Calculated properties

Crystal; Space group; System; Method; Remark; Result
TiSi2; Fddd; Al randomly substituted for Si, 2.9 per 100 lattice sites, or 4% of the Si sites, atoms at rest, averaged over directions; LDA + Kubo-Greenwood on PBEsol geometries; "the extrapolation to zero broadening is over 20% unsure; may be somewhat high, as the method gives the perfect crystal a resistivity too"; "residual resistivity 8.9 μΩ cm; residual resistivity per defect concentration 3.1 μΩ cm per % of sites"
RhAl; Pm-3m; Mg randomly substituted for Al, 25.0 per 100 lattice sites, or 50% of the Al sites, atoms at rest, averaged over directions; r2SCAN + Kubo-Greenwood on PBEsol geometries; the extrapolation to zero broadening is over 20% unsure; "residual resistivity 7.6 μΩ cm; residual resistivity per defect concentration 0.30 μΩ cm per % of sites"
CuAl2; I4/mcm; randomly placed Zn atoms on Al sites, 11.9 per 100 lattice sites, or 18% of the Al sites, atoms at rest, averaged over directions; r2SCAN + Kubo-Greenwood on PBEsol geometries; -; "residual resistivity 6.6 μΩ cm; residual resistivity per defect concentration 0.55 μΩ cm per % of sites"
TiAl; P4/mmm; randomly distributed O interstitials, 5.9 per 100 lattice sites, atoms at rest, averaged over directions; PBEsol + Kubo-Greenwood; not checked against measurements; "residual resistivity 62.9 μΩ cm; residual resistivity per defect concentration 11 μΩ cm per % of sites"
Al3Sc; Pm-3m; randomly distributed B interstitials, 2.9 per 100 lattice sites, atoms at rest, averaged over directions; PBEsol + Kubo-Greenwood; not checked against measurements; "residual resistivity 25.8 μΩ cm; residual resistivity per defect concentration 8.9 μΩ cm per % of sites"
W; Im-3m; randomly placed Pt atoms on W sites, 12.0 per 100 lattice sites, atoms at rest, averaged over directions; LDA + Kubo-Greenwood on PBEsol geometries; -; "residual resistivity 63.8 μΩ cm; residual resistivity per defect concentration 5.3 μΩ cm per % of sites"
CoAl; Pm-3m; randomly placed interstitial O atoms, 11.8 per 100 lattice sites, begun with parallel moments, atoms at rest, averaged over directions, two spin channels in parallel; r2SCAN + Kubo-Greenwood on PBEsol geometries; "not checked against measurements; spin mixing could raise it; some moments ended antiparallel, which may not be the lowest order; the interstitials may not be on their most stable site; another site could change it twofold or more; not fully relaxed; this functional tends to overestimate metals' moments"; "residual resistivity 255 μΩ cm; residual resistivity per defect concentration 22 μΩ cm per % of sites"
Ni3Al; Pm-3m; Ni randomly substituted for Al, 12.0 per 100 lattice sites, or 48% of the Al sites, begun with parallel moments, atoms at rest, averaged over directions, two spin channels in parallel; r2SCAN + Kubo-Greenwood on PBEsol geometries; "spin mixing could raise it; spin-orbit coupling, which is left out, would probably raise it; any ferromagnetism of this host is weak, and may not be real; this functional tends to overestimate metals' moments"; "residual resistivity 24.2 μΩ cm; residual resistivity per defect concentration 2.0 μΩ cm per % of sites"
Al; Fm-3m; Zn randomly substituted for Al, 12.0 per 100 lattice sites, atoms at rest, averaged over directions; PBEsol + Kubo-Greenwood; -; "residual resistivity 1.9 μΩ cm; residual resistivity per defect concentration 0.16 μΩ cm per % of sites"
Rh; Fm-3m; W randomly substituted for Rh, 12.0 per 100 lattice sites, atoms at rest, averaged over directions; LDA + Kubo-Greenwood on PBEsol geometries; -; "residual resistivity 28.6 μΩ cm; residual resistivity per defect concentration 2.4 μΩ cm per % of sites"
NiAl; Pm-3m; randomly placed Sn atoms on Al sites, 25.0 per 100 lattice sites, or 50% of the Al sites, atoms at rest, averaged over directions; PBEsol + Kubo-Greenwood; "the lattice partly rebuilt itself on relaxing; a cell changed shape, which a film might not allow"; "residual resistivity 37.6 μΩ cm; residual resistivity per defect concentration 1.5 μΩ cm per % of sites"
Ir; Fm-3m; Ta randomly substituted for Ir, 5.8 per 100 lattice sites, atoms at rest, averaged over directions; LDA + Kubo-Greenwood on PBEsol geometries; spin-orbit coupling, which is left out, would probably raise it; "residual resistivity 17.1 μΩ cm; residual resistivity per defect concentration 3.0 μΩ cm per % of sites"
Cu; Fm-3m; Re randomly substituted for Cu, 12.0 per 100 lattice sites, atoms at rest, averaged over directions; r2SCAN + Kubo-Greenwood on PBEsol geometries; -; "residual resistivity 149 μΩ cm; residual resistivity per defect concentration 12 μΩ cm per % of sites"
Ti54Al36C10 with an amorphous structure; -; melt-quenched, atoms at rest; PBEsol + Kubo-Greenwood; "the same calculation in r2SCAN missed its lab check on glasses; some light atoms bonded to each other; a learned potential made the glass"; residual resistivity 199 μΩ cm
ZrN; Fm-3m; Ti randomly substituted for Zr, 2.9 per 100 lattice sites, or 6% of the Zr sites, atoms at rest, averaged over directions; LDA + Kubo-Greenwood on PBEsol geometries; -; "residual resistivity 1.3 μΩ cm; residual resistivity per defect concentration 0.45 μΩ cm per % of sites"
Mo; Im-3m; Zr randomly substituted for Mo, 12.0 per 100 lattice sites, atoms at rest, averaged over directions; LDA + Kubo-Greenwood on PBEsol geometries; -; "residual resistivity 11.1 μΩ cm; residual resistivity per defect concentration 0.92 μΩ cm per % of sites"
amorphous Mo36Si54C10; -; melt-quenched, atoms at rest; PBEsol + Kubo-Greenwood; "the same calculation in r2SCAN missed its lab check on glasses; glasses richer in Si come out far too low; some light atoms bonded to each other; a learned potential made the glass"; residual resistivity 278 μΩ cm
Ta60Si15C25 with an amorphous structure; -; melt-quenched, atoms at rest; PBEsol + Kubo-Greenwood; "the same calculation in r2SCAN missed its lab check on glasses; some light atoms bonded to each other; a learned potential made the glass"; residual resistivity 178 μΩ cm
Ta; Im-3m; Ir randomly substituted for Ta, 12.0 per 100 lattice sites, atoms at rest, averaged over directions; PBEsol + Kubo-Greenwood; -; "residual resistivity 29.8 μΩ cm; residual resistivity per defect concentration 2.5 μΩ cm per % of sites"